Calculated properties

Q: What does r2SCAN+rVV10 give for Al$_{0.75}$Sc$_{0.25}$N:Y (8.33 cat%), layered hexagonal structure with the layers fixed flat (Al$_{32}$Sc$_{12}$Y$_4$N$_{48}$ SQS supercell, one configuration, coherent with wurtzite (0001) at +1% biaxial strain)?
A: The effective coordination number around N is 3.7 and the mean N bond length is 1.934 Å.

Task: estimate the r2SCAN+rVV10 result for layered hexagonal (held flat) AlN with Ca on 4.17% of the cation sites and Ta on 2.08% of the cation sites (stress-free, one quasi-random Al45Ca2TaN48 cell).
Answer: effective coordination number around N 4.6 and mean N bond length 1.957 Å

Task: estimate the r2SCAN+rVV10 result for layered hexagonal Al$_{0.67}$Sc$_{0.33}$N with Hf donors on 12.5% of the cation sublattice and compensating metal-site vacancies on 4.17% of it, flat layers imposed (cell and ions relaxed to zero stress, single Al$_{24}$Sc$_{16}$Hf$_6$N$_{48}$ SQS cell).
Answer: effective coordination number around N 4.3 and mean N bond length 2.034 Å

Task: estimate the r2SCAN+rVV10 result for (Zn, Hf)-codoped AlN in the rocksalt structure (12.5% and 12.5% of cation sites, respectively) (cell and ions relaxed to zero stress, single Al$_{36}$Zn$_6$Hf$_6$N$_{48}$ SQS cell).
Answer: effective coordination number around N 5.8 and mean N bond length 2.067 Å